Calculations on monoclinic Fe3O2F4 (No. 12) with r2SCAN+U yield an elastic constant (C44) of 58.4 GPa, an elastic constant (C55) of 46.8 GPa, an elastic constant (C66) of 24.4 GPa, an elastic constant (C15) of 5.8 GPa, an elastic constant (C25) of 1.3 GPa and an elastic constant (C35) of 4.9 GPa.
With r2SCAN, we obtain for tetragonal Mn2Co (No. 139) an elastic constant (C11) of 200 GPa, an elastic constant (C12) of 93.9 GPa, an elastic constant (C13) of 70.7 GPa, an elastic constant (C33) of 223 GPa, an elastic constant (C44) of 119 GPa and an elastic constant (C66) of 120 GPa.
With r2SCAN, we obtain for orthorhombic Sc6Co2Cu (No. 71) an elastic constant (C44) of 25.2 GPa, an elastic constant (C55) of 27.7 GPa and an elastic constant (C66) of 38.0 GPa.
Calculations on Sr2SiSe4 (P21/m) with r2SCAN+rVV10 yield an elastic constant (C46) of -2.2 GPa.
Calculations on rhombohedral SnS2 (No. 166) with r2SCAN+rVV10 (remark: elastically unstable) yield an elastic constant (C11) of 122 GPa, an elastic constant (C12) of 30.0 GPa, an elastic constant (C13) of 2.2 GPa, an elastic constant (C33) of 22.7 GPa, an elastic constant (C44) of -4.3 GPa and an elastic constant (C14) of -0.8 GPa.
With r2SCAN, we obtain for scheelite-type NaTcO4 (I41/a) an elastic constant (C16) of -0.4 GPa.
With r2SCAN, we obtain for monoclinic Ca2UO5 (No. 14) an elastic constant (C11) of 158 GPa, an elastic constant (C12) of 62.5 GPa, an elastic constant (C13) of 55.3 GPa, an elastic constant (C22) of 174 GPa, an elastic constant (C23) of 68.1 GPa and an elastic constant (C33) of 196 GPa.
Calculations on monoclinic FeInCrF6 (No. 5) with r2SCAN+U yield an elastic constant (C46) of 5.5 GPa.